Simulation summary

Task: estimate the r²SCAN result for rhombohedral Al4C3 ([11-20] axis strained uniaxially by -1.2%).
Answer: energy relative to the unstrained structure 1.628 meV atom⁻¹ and σ_uniaxial (tensile > 0) -3.771 GPa

Task: estimate the rVV10 result for Hf3Pt2SSe9 in No. 156 ([1-100] axis strained uniaxially by -1%).
Answer: energy relative to the unstrained structure 0.832 meV atom⁻¹ and σ_uniaxial (tensile > 0) -1.099 GPa

Task: estimate the LDA result for InScAl3N5 in R3m (+2.4% uniaxial strain along [0001], other dimensions held).
Answer: energy relative to the unstrained structure 7.750 meV atom⁻¹ and σ_uniaxial (tensile > 0) 8.584 GPa

Task: estimate the r²SCAN result for LiSr2AgO4 in No. 123 ([001] axis strained uniaxially by +3%).
Answer: energy relative to the unstrained structure 6.048 meV atom⁻¹ and σ_uniaxial (tensile > 0) 4.609 GPa

Q: What does MACE-MPA-0 (machine-learned potential) give for NbMoN in No. 129 (+2% (001) biaxial strain, out-of-plane dimension fixed)?
A: The energy relative to the unstrained structure is 17.58 meV atom⁻¹ and the mean in-plane normal stress in the tension-positive convention is 10.47 GPa.

Task: estimate the r²SCAN result for Tl2PdCl3Br in Amm2 (-0.8% uniaxial strain along [001]).
Answer: energy relative to the unstrained structure 0.104 meV atom⁻¹ and σ_uniaxial (tensile > 0) -0.130 GPa

Task: estimate the LDA result for MgZn2S2Se in No. 119 ([110]–[001] shear strain: +2.25%).
Answer: energy relative to the unstrained structure 1.077 meV atom⁻¹ and shear stress τ 0.747 GPa

Task: estimate the GGA-PBEsol result for kesterite-type Cu2ZnGeTe4 (+0.5% equibiaxial strain in (110)).
Answer: energy relative to the unstrained structure 0.403 meV atom⁻¹ and mean in-plane normal stress in the tension-positive convention 0.492 GPa

Q: What does GGA-PBEsol give for LiNbO3-type ZnTiO3 in No. 161 ([0001] axis strained uniaxially by -3%)?
A: The energy relative to the unstrained structure is 5.793 meV atom⁻¹ and the σ_uniaxial (tensile > 0) is -6.057 GPa.

Q: What does r2SCAN+SOC give for ordered Mg0.25Hg0.5Zn0.25Se in No. 160 ([0001] axis strained uniaxially by +1.6%)?
A: The energy relative to the unstrained structure is 1.432 meV atom⁻¹ and the σ_uniaxial (tensile > 0) is 1.083 GPa.

Q: What does PET-OMat-S (machine-learned potential) give for Ba4Y3LuO10 in Cm (-2% biaxial strain in the (010) plane)?
A: The energy relative to the unstrained structure is 6.630 meV atom⁻¹ and the mean in-plane normal stress in the tension-positive convention is -2.925 GPa.

Q: What does optPBE-vdW give for ordered Hg0.5Zn0.5S0.5Se0.5 in No. 156 (+3% equibiaxial strain in (0001))?
A: The energy relative to the unstrained structure is 10.62 meV atom⁻¹ and the mean in-plane normal stress in the tension-positive convention is 2.219 GPa.

Q: What does GFN1-xTB (tight binding) give for ordered AlP0.4As0.6 in No. 119 (-2% equibiaxial strain in (110))?
A: The energy relative to the unstrained structure is 5.016 meV atom⁻¹ and the mean in-plane normal stress in the tension-positive convention is -1.921 GPa.

Task: estimate the r²SCAN result for zinc-blende AlAs (+2% (111) biaxial strain, out-of-plane dimension fixed).
Answer: energy relative to the unstrained structure 10.40 meV atom⁻¹ and mean in-plane normal stress in the tension-positive convention 3.486 GPa

Task: estimate the LDA result for ordered In0.25Al0.75Sb in No. 156 (+3% equibiaxial strain in (11-20)).
Answer: energy relative to the unstrained structure 17.96 meV atom⁻¹ and mean in-plane normal stress in the tension-positive convention 3.139 GPa

Q: What does LDA give for 15R-ZnS (+3% equibiaxial strain in (0001))?
A: The energy relative to the unstrained structure is 17.10 meV atom⁻¹ and the mean in-plane normal stress in the tension-positive convention is 4.693 GPa.